DFT results

Zr2Au in No. 12 by DFT-r2SCAN → energy of formation -0.45 eV per atom
Mg5In2 in Ibam by DFT-r2SCAN → states at the Fermi level 0.35 per eV per atom
NiIrGe in Pnma by DFT-r2SCAN → field gradient Vzz (Ni) 2.50 ×10²¹ V/m², field gradient's asymmetry (Ni) 0.44, quadrupole coupling size (Ni) 9.80 MHz, highest NQR line (Ni) 5.06 MHz, field gradient Vzz (Ge) 8.91 ×10²¹ V/m², field gradient's asymmetry (Ge) 0.09
Ba2LaInSe4 in P2/m by r2SCAN+rVV10 → distance to the next valence band 1.53 eV
K2Cd2O3 in P21/c by DFT-r2SCAN → bulk modulus 54 GPa
HfCoRhCu in No. 47 by DFT-r2SCAN → bulk modulus 186 GPa
PdZnIn4 in P4/mmm by DFT-r2SCAN → nearest neighbours (Pd–In) 2.77 Å, nearest neighbours (Zn–In) 2.81 Å
Ti2Mn3Si in P63/mmc by DFT-r2SCAN → quadrupole coupling size (Mn) 34.2 MHz, highest NQR line (Mn) 10.1 MHz, field gradient Vzz (Si) -2.63 ×10²¹ V/m², field gradient's asymmetry (Si) 0.51
K2Y2UTe6 in No. 12 by r2SCAN+rVV10 → nearest neighbours (U–Te) 3.07 Å, nearest neighbours (Y–Te) 3.08 Å, nearest neighbours (K–Te) 3.49 Å
Pd6ZnAl in No. 65 by DFT-r2SCAN → colour CIELAB (L*) 82, colour CIELAB (a*) -4, colour CIELAB (b*) 2, colour CIELAB (C*) 4
BiPtCr2O8 in No. 65 by DFT-r2SCAN → Curie Weiss temperature 310 K
SrNi2Cu4 in No. 139 by DFT-r2SCAN → shear modulus 42.6 GPa, Young's modulus 114 GPa, Poisson ratio 0.33, density 7.77 g/cm³, hydrostatic bulk modulus 113 GPa, universal anisotropy index 0.76